First-principles data

C4OsSc3 [#71] by r²SCAN+rVV10 => largest principal value of ωp 5.13 eV, ωp,max/ωp,mid 1.8
Ni6Sb5Sm3 [#59] by r²SCAN+rVV10 => largest principal value of ωp 3.68 eV, ωp,max/ωp,mid 1.5
Ge2P2Sr3 [#11] by r²SCAN+rVV10 => largest principal value of ωp 3.32 eV, ωp,max/ωp,mid 6.9
W3O6(P2O7) [P-62m] by r²SCAN+rVV10 => largest principal value of ωp 4.82 eV, ωp,max/ωp,mid 14.6
NiNb8PTe8 [C2/m] by r²SCAN+rVV10 => largest principal value of ωp 1.85 eV, ωp,max/ωp,mid 1.2